{"compound": "rhombohedral Ru4Ge3Si", "space_group": "No. 146", "method": "GGA-PBEsol", "remark": "doubtful: the gap is so narrow that the bands may be crossed or inverted", "computed band gap [eV]": 0.1}
{"compound": "rhombohedral CdMnTi2O6", "space_group": "No. 146", "system": "+1.5% biaxial strain in the (0001) plane", "method": "LDA+U", "computed band gap [eV]": 2.4}
{"compound": "ZnCdCu2F8", "space_group": "Cmme", "method": "PBE+U", "net moment [μB/atom]": 0.2}
{"compound": "orthorhombic MnFe2Pd3Ni6", "space_group": "No. 25", "method": "r²SCAN", "density of states within about 0.4 eV of the Fermi level [states/eV per atom]": 0.534, "spin polarisation near the Fermi level [%]": -49.47, "largest spin moment on one atom [μB]": 3.892}
{"compound": "gallium nitride", "system": "+2% uniaxial strain along [1-100], other dimensions held", "method": "GGA-PBE", "mean distance to the nearest neighbour [Å]": 1.980, "shortest distance from N to its first shell of neighbours [Å]": 1.980, "longest distance from N to its first shell of neighbours [Å]": 1.988}
{"compound": "trigonal Pd6Si2Ge", "space_group": "No. 143", "method": "GGA-PBE", "remark": "doubtful: it includes the strain energy of another functional's geometry", "energy relative to the P-6 order [meV/atom]": 17.97}
{"compound": "trigonal Ga3P2As", "space_group": "No. 156", "system": "+1.6% biaxial strain in the (0001) plane", "method": "LDA+SOC", "computed band gap [eV]": 0.9}
{"compound": "monoclinic W3Hf4MoSi8", "space_group": "No. 6", "system": "on the lattice of W3Ti4MoSi8", "method": "GGA-PBEsol", "mean distance to the nearest neighbour [Å]": 2.469, "mean distance from the Hf site to its 7 nearest neighbours [Å]": 2.614}
{"compound": "Ru", "space_group": "Fm-3m", "method": "CHGNet 0.3.0 (machine-learned potential)", "longitudinal speed of sound in a polycrystal [km/s]": 5.337, "transverse speed of sound in a polycrystal [km/s]": 1.911, "elastic Debye temperature [K]": 268.3, "experiment": "Ru (P63/mmc): longitudinal speed of sound 6.534 km/s (298 K); Ru (hcp, P63/mmc): transverse speed of sound 3740 m/s; Ru (hexagonal, P63/mmc): Debye temperature 600 K (approximate)"}
{"compound": "orthorhombic ZnAuAg2", "space_group": "No. 25", "method": "LAK", "density of states within about 0.2 eV of the Fermi level [states/eV per atom]": 0.252}
{"compound": "orthorhombic MgZnO2", "space_group": "No. 31", "system": "+3% uniaxial strain along [001]", "method": "GGA-PBE", "longest distance from Zn to its first shell of neighbours [Å]": 2.031, "mean transverse strain [%]": -0.866}
{"compound": "orthorhombic Cr2MoO9", "space_group": "No. 65", "method": "GGA-PBE", "density of states within about 0.4 eV of the Fermi level [states/eV per atom]": 0.332, "spin polarisation near the Fermi level [%]": -14.99, "largest spin moment on one atom [μB]": 0.123}
{"compound": "orthorhombic IrCo2Al", "space_group": "No. 71", "system": "-1% uniaxial strain along [100]", "method": "GGA-PBEsol", "lattice constant a [Å]": 2.804, "lattice constant b [Å]": 4.113, "lattice constant c [Å]": 8.355, "density [g/cm³]": 11.62, "mean distance to the nearest neighbour [Å]": 2.465, "shortest distance from Al to its first shell of neighbours [Å]": 2.457}
{"compound": "tetragonal MnFePtNi9", "space_group": "No. 99", "system": "-2.4% biaxial strain in the (110) plane", "method": "MACE-MPA-0 (machine-learned potential)", "volume [Å³/atom]": 11}
{"compound": "rhombohedral yttrium scandate", "space_group": "No. 148", "method": "GGA-PBEsol", "shear modulus (Hill average) [GPa]": 70.15, "Young's modulus (Hill average) [GPa]": 184.1, "elastic constant C11 [GPa]": 287.1, "elastic constant C12 [GPa]": 145.9, "elastic constant C13 [GPa]": 104.5}
{"compound": "rhombohedral rubidium hexafluorophosphate", "space_group": "No. 148", "method": "r2SCAN+D4", "static permittivity": 4}